DFT results

## ScGaAlN3 in I4mm
SevenNet-0 (machine-learned potential) results
E_form: -1.04 eV atom⁻¹

## Cs3BiSbBr9 in P3m1, [11-20], [1-100] shear strain component = +1.12%
HSE06@PBE results
theoretical lowest direct bandgap: 2.766 eV

## hafnium nitride (HfN) in P63mc
revPBE results
remark: doubtful: it includes the strain energy of another functional's geometry
total energy with respect to the NaCl-type structure: 388.8 meV/atom

## Sn2SeTe in R-3m
PET-OMat-S (machine-learned potential) results
volume: 30.2 Å³ per atom

## Fe3Co3Pt2 in Pmmm
optB88-vdW results
theoretical band gap E_g: 0.00 eV

## PbZnSSe in P3m1
revPBE results
remark: doubtful
directionally averaged hole effective mass (harmonic mean): 0.629 m₀

## CaF2-type nickel disilicide, under 3 GPa
r2SCAN meta-GGA results
softest optical mode frequency at q = 0 (negative if unstable): 329.8 cm^-1

## AuInBr4 in P3m1
DFT-LDA results
volume: 25.9 Å³ per atom